Calculated properties

Calculations on the reaction AlCl3(g) → AlCl2* + Cl* (dissociative adsorption) at the two atoms of one dimer (bare Si and bare Si) on silicon (001)-2x1 passivated with hydrogen except at the sites involved (2.36 nm² surface cell) with transition-state theory on rev-vdW-DF2//r²SCAN+rVV10 (remark: r2SCAN+rVV10 missed its lab check on barriers; the saddle may be that of another motion) yield a base-10 logarithm of the forward reaction rate constant (s⁻¹) from the adsorbed complex at 400 °C of 11.4, a base-10 logarithm of the forward reaction rate constant (s⁻¹) from the adsorbed complex at 600 °C of 11.7, a base-10 logarithm of the forward reaction rate constant (s⁻¹) from the adsorbed complex at 800 °C of 11.9 and a base-10 logarithm of the forward reaction rate constant (s⁻¹) from the adsorbed complex at 1000 °C of 12.0. Calculations on the reaction SnH2* → Sn* + H2(g) (elimination from an adsorbed fragment; the group's H leaves with one of its own H atoms) bridging the two atoms of one dimer (Ge and Ge) on otherwise clean Si(001)-2×1, with its top layer of Ge (2.36 nm² cell) with transition-state theory on HSE06-D3(BJ)//r²SCAN+rVV10 (remark: not checked against measurements; the surface rearranged as it relaxed) yield a log k (base 10, s⁻¹) relative to the beginning of the reaction pathway, T = 400 °C of 6.4, a log k (base 10, s⁻¹) relative to the beginning of the reaction pathway, T = 600 °C of 7.9, a log k (base 10, s⁻¹) relative to the beginning of the reaction pathway, T = 800 °C of 8.9 and a log k (base 10, s⁻¹) relative to the beginning of the reaction pathway, T = 1000 °C of 9.5. With transition-state theory on HSE06-D3(BJ)//r²SCAN+rVV10, we obtain for the reaction O-H* + CoCp2 → O-Co(C5H5)* + CpH (first ligand exchange) on low-cristobalite SiO2(101) with 4.9 single silanol groups per square nanometre (surface cell area 1.63 nm²) (remark: r2SCAN+rVV10 missed its lab check on barriers; a higher saddle may lie on the way; a spin crossing wasn't calculated; the products lie above the transition state) a log10 of the surface reaction rate constant in s⁻¹, starting from the adsorbed state, at 100 °C of -1.8, a log10 of the surface reaction rate constant in s⁻¹, starting from the adsorbed state, at 200 °C of 1.1, a log10 of the surface reaction rate constant in s⁻¹, starting from the adsorbed state, at 300 °C of 3.1 and a log10 of the surface reaction rate constant in s⁻¹, starting from the adsorbed state, at 400 °C of 4.4.